α-cristobalite SiO$_{2}$(101) slab bearing 4.9 single silanols (≡Si-OH) per square nanometer of surface, band of the rock of CH3 bonded to N (mixed with the antisymmetric deformation of CH3 bonded to N; the highest in wavenumber of 3 such; 2 modes per cell) at the reacting site after the step O-Mo(NMe2)3* → O-MoH(NMe2)2* + MeN=CH2 (earlier: Mo(NMe2)4 binds at O-H and loses NMe2 as HNMe2), 1.6 nm² cell / PBEsol (remark: not checked against measurements; the product may have lower forms) / I$_{IR}$ per cell (E ⊥ surface): 6.2 km/mol
(-111)-oriented monoclinic HfO$_{2}$ after surface hydroxylation (2.3 × 10¹⁴ terminal and 2.3 × 10¹⁴ bridging OH groups/cm²), O atom (in MoO2; bonded to Mo, and to Hf of the surface) of the adsorbed product of the step O-H* + O-MoO2Cl* → (O)2MoO2* + HCl (earlier: MoO2Cl2 binds at O-H and loses Cl as HCl), coverage 0.76 per nm² / PBEsol ΔSCF on r2SCAN+rVV10 geometries (remark: not checked against measurements; the product may have lower forms) / O 1s XPS chemical shift referenced to the O atom bonded to Mo in the free MoO$_{2}$Cl$_{2}$ molecule: -3.06 eV